First-principles data

LaBC in I4mm was studied in optB86b-vdW (remark: doubtful: it includes the strain energy of another functional's geometry), where its ΔH_mix relative to LaC₂ (I4/mmm) and LaB₂ (I4/mmm) equals -9.553 meV atom⁻¹.